Calculated properties

Compound; Space group; Functional; D(E) averaged from about 0.2 eV below to about 0.2 eV above EF [states/eV per atom]; G_VRH [GPa]; Aggregate Young's modulus Y (VRH) [GPa]; ν_VRH
NbCdCl4; C2/m; rVV10; 0.287; 7.07; 18.19; 0.286